ordered Sn0.375Si0.625 (No. 156)
functional: LDA
remark: doubtful
D(E) averaged from about 0.4 eV below to about 0.4 eV above E_F: 0.170 states/eV per atom

InGaSbAs (No. 160)
functional: SCAN
D(E) averaged from about 0.4 eV below to about 0.4 eV above E_F: 0.094 states/eV per atom

Zr3CN (No. 161)
functional: r²SCAN+D3(BJ)-ATM
D(E) averaged from about 0.4 eV below to about 0.4 eV above E_F: 0.584 states/eV per atom

PtCuAl4 (No. 97), neutral V_Al, 24-site supercell
functional: PBEsol
D(E) averaged from about 0.4 eV below to about 0.4 eV above E_F: 0.380 states/eV per atom

HfTi2N3 (No. 164), neutral V_N (next to 6 Ti), 24-site supercell
functional: PBE
D(E) averaged from about 0.4 eV below to about 0.4 eV above E_F: 0.424 states/eV per atom

WCrSi4 (No. 12), neutral O_i, 36-site supercell
functional: r²SCAN
D(E) averaged from about 0.4 eV below to about 0.4 eV above E_F: 0.175 states/eV per atom

CuAl4 (No. 71), neutral V_Al (next to 8 Al and 4 Cu), 35-site supercell
functional: r²SCAN
D(E) averaged from about 0.4 eV below to about 0.4 eV above E_F: 0.367 states/eV per atom

Heusler LiAg2In (Fm-3m), Lu substituting for Ag, 1 in 16
functional: r²SCAN+D3(BJ)
D(E) averaged from about 0.4 eV below to about 0.4 eV above E_F: 0.325 states/eV per atom

ordered TiGa0.5Al0.5 (No. 47), Cd_Al, 12.5% Cd doping
functional: PBE
D(E) averaged from about 0.4 eV below to about 0.4 eV above E_F: 0.832 states/eV per atom

NiTi2 (Fm-3m), Ag substituting for Ni, 1 in 8
functional: PBEsol
D(E) averaged from about 0.4 eV below to about 0.4 eV above E_F: 1.620 states/eV per atom
spin polarization near the Fermi level: 1.34 %
maximum atom-resolved spin moment: 0.076 μ_B

TiGeSi (F222), As substituting for Si, 1 in 12
functional: r²SCAN
D(E) averaged from about 0.4 eV below to about 0.4 eV above E_F: 0.328 states/eV per atom

WReS3Te (No. 11), Cl_S (site 3 of 3), 1 out of 12
functional: PBEsol
D(E) averaged from about 0.4 eV below to about 0.4 eV above E_F: 0.378 states/eV per atom

TiV3O8 (C2/m), Bi substituting for V (site 2 of 2), 1 in 9
functional: PBE
D(E) averaged from about 0.4 eV below to about 0.4 eV above E_F: 0.371 states/eV per atom
spin polarization near the Fermi level: 90.16 %
total spin moment m_s of the cell: 6.994 μ_B
maximum atom-resolved spin moment: 1.043 μ_B

YIn3N4 (No. 221)
functional: PBE
D(E) averaged from about 0.4 eV below to about 0.4 eV above E_F: 0.052 states/eV per atom

ordered TaW1.5Mo0.5 (No. 35)
functional: PBEsol
D(E) averaged from about 0.4 eV below to about 0.4 eV above E_F: 0.554 states/eV per atom

Rh2As (Fm-3m), Sb substituting for As, 25% Sb
functional: PBEsol
D(E) averaged from about 0.4 eV below to about 0.4 eV above E_F: 0.412 states/eV per atom